Computed values

[r2SCAN+rVV10 with HSE06 band edges] P2/c MgWO4(010) on a Fm-3m LiI(100) substrate: valence band lineup (MgWO4 measured from LiI) = -2.26 eV, conduction band lineup (MgWO4 measured from LiI) = -2.41 eV
[HSE06] strontium arsenate (Sr3(AsO4)2) (R-3m): calculated energy band gap = 6.15 eV
[r2SCAN+rVV10] Fdd2 TiP2S6(110) on I41/a CaMoO4(112): ideal work of separation = 0.334 J/m², shortest interatomic distance across the interface = 1.86 angstrom, interfacial dipole energy = 0.365 eV
[r2SCAN+rVV10 with HSE06 band edges] Fm-3m PbTe(110) on a P4mm PbTiO3(100) substrate: valence band lineup (PbTe measured from PbTiO3) = 1.82 eV, conduction band lineup (PbTe measured from PbTiO3) = -0.647 eV
[HSE06 + SOC] MgSe/MgTe0.0625Se0.9375 heterojunction, coherently strained to (001)-oriented MgSe: conduction band lineup (MgTe0.0625Se0.9375 measured from MgSe) = -0.0180 eV, valence band lineup (MgSe measured from MgTe0.0625Se0.9375) = -0.315 eV, calculated band gap Eg of MgSe = 3.52 eV, calculated band gap Eg of MgTe0.0625Se0.9375 = 3.19 eV
[r2SCAN+rVV10 with HSE06 band edges] Fd-3m Lu2Sn2O7(110) on a Pm-3m CsAu(110) substrate: valence band lineup (Lu2Sn2O7 measured from CsAu) = -2.75 eV, conduction band lineup (Lu2Sn2O7 measured from CsAu) = 0.629 eV
[HSE06 + SOC] In0.25Al0.25Ga0.5P/Al0.6875Ga0.3125As0.4375P0.5625 heterojunction, coherently strained to (001)-oriented GaAs0.5P0.5: conduction band lineup (Al0.6875Ga0.3125As0.4375P0.5625 measured from In0.25Al0.25Ga0.5P) = -0.150 eV, valence band lineup (In0.25Al0.25Ga0.5P measured from Al0.6875Ga0.3125As0.4375P0.5625) = 0.00845 eV, calculated band gap Eg of In0.25Al0.25Ga0.5P = 2.19 eV, calculated band gap Eg of Al0.6875Ga0.3125As0.4375P0.5625 = 2.05 eV
[r2SCAN+rVV10] P21/c MoO2(10-1) on R-3m Bi2Te2Se(0001) (remark: this method failed a lab check: work of separation): ideal work of separation = 0.232 J/m²